Simulation summary

[DFT-PBE] HfSTe, 2D sheet: density of states within about 0.2 eV of the Fermi energy = 0.142 states/eV per atom
[DFT (r2SCAN)] orthorhombic CaAg (space group Cmcm), -0.5% biaxial strain in the (001) plane: density of states within about 0.2 eV of the Fermi energy = 0.562 states/eV per atom, Fermi-surface average of vF = 5.889 10⁵ m/s, energy relative to the unstrained structure = 0.290 meV/atom, average in-plane stress (tensile positive) = -0.278 GPa
[DFT-PBE] tetragonal Sr2HfRuO6 (space group P4/mmm), +1.5% biaxial strain in the (110) plane: density of states within about 0.2 eV of the Fermi energy = 0.232 states/eV per atom, spin polarisation near the Fermi level = -78.72 %, largest on-site spin moment = 1.399 μB, energy relative to the unstrained structure = 6.655 meV/atom, average in-plane stress (tensile positive) = 5.300 GPa
[DFT-PBEsol] hexagonal Ru5Pt3 (space group P-6m2), +2.4% biaxial strain in the (0001) plane, other dimensions held: density of states within about 0.2 eV of the Fermi energy = 1.175 states/eV per atom, energy relative to the unstrained structure = 34.11 meV/atom, average in-plane stress (tensile positive) = 15.60 GPa
[AM05] InGa2SbBi2 (space group P3m1), +1.5% biaxial strain in the (0001) plane: density of states within about 0.2 eV of the Fermi energy = 0.077 states/eV per atom
[DFT (LDA)] monoclinic Co3NiTe4 (space group P2/m), on the lattice of Co3PdTe4: density of states within about 0.2 eV of the Fermi energy = 1.001 states/eV per atom, largest on-site spin moment = 0.000 μB
[r²SCAN+rVV10] orthorhombic TiNbSiGe (space group Pmm2), +2% biaxial strain in the (001) plane, other dimensions held: density of states within about 0.2 eV of the Fermi energy = 0.513 states/eV per atom
[DFT-PBE] hexagonal La2Ni2I (space group P-6m2), -1.5% biaxial strain in the (11-20) plane: density of states within about 0.2 eV of the Fermi energy = 0.970 states/eV per atom, energy relative to the unstrained structure = 2.603 meV/atom, average in-plane stress (tensile positive) = -1.025 GPa